Simulation summary

With r2SCAN molecular dynamics, we obtain for the N PKA in Si3N4 (β-Si3N4 type, PKA site: off 3-fold axes, CN = 3 (Si), cell: 182 atoms, 0 K, recoil angle to a neighbor→PKA bond vector ≈ 3°, to a PKA→neighbor bond vector = 54°, to c = 93°, impact parameter b = 0.2 Å for N at 4.2 Å along the recoil direction, E_PKA = 20.6 eV, one trajectory) a time of maximum potential energy of 43.1 fs, a displacement of the primary knock-on atom from its lattice site at maximum potential energy of 3.40 angstrom, a N–N distance of closest approach in the simulation cell of 1.40 angstrom, a N–Si distance of closest approach in the simulation cell of 1.45 angstrom and a Si–Si distance of closest approach in the simulation cell of 2.64 angstrom.

With r2SCAN molecular dynamics, we obtain for the N PKA in AlN (P6_3mc) (B4 (wurtzite) structure, knock-on atom with 4 bonds to Al, 192-atom box at 0 K, knock-on direction [-1 0.57 0.43 0.55], 33° from aiming at a first neighbour, Al atom at forward distance 1.6 Å and lateral offset 1.0 Å, one simulation with 20.6 eV initial kinetic energy) a time of maximum potential energy of 57.0 fs, a displacement of the primary knock-on atom from its lattice site at maximum potential energy of 2.82 angstrom, an Al–Al distance of closest approach in the simulation cell of 2.46 angstrom, an Al–N distance of closest approach in the simulation cell of 1.35 angstrom and a N–N distance of closest approach in the simulation cell of 1.41 angstrom.

Calculations on the Si PKA in Si (Fd-3m) (PKA coordinated by 4 Si, 144-atom supercell, 0 K, recoil direction [-1 0.03 0.54], 40° from the direction to a bonded neighbor, impact parameter 1.1 Å with the Si atom 3.7 Å ahead, single trajectory, PKA energy 24.8 eV) with r2SCAN molecular dynamics yield a time of maximum potential energy of 96.3 fs, a displacement of the primary knock-on atom from its lattice site at maximum potential energy of 2.98 angstrom and a Si–Si distance of closest approach in the simulation cell of 1.67 angstrom.

Calculations on the O PKA in HfO2 (monoclinic baddeleyite structure, axes a < b < c, β = 99°, bonded to 4 Hf, 192-atom cell at 0 K, kicked along [0.99 -1 -0.94], 71° from pointing at a bonded neighbour, on a line that passes 0.1 Å from the O atom 3.6 Å ahead, one trajectory after a recoil of 14.3 eV) with r2SCAN molecular dynamics (remark: may be off, as a trajectory didn't conserve energy well) yield a time of maximum potential energy of 62.9 fs, a displacement of the primary knock-on atom from its lattice site at maximum potential energy of 3.12 angstrom, a Hf–Hf distance of closest approach in the simulation cell of 3.05 angstrom, a Hf–O distance of closest approach in the simulation cell of 1.84 angstrom and an O–O distance of closest approach in the simulation cell of 1.43 angstrom.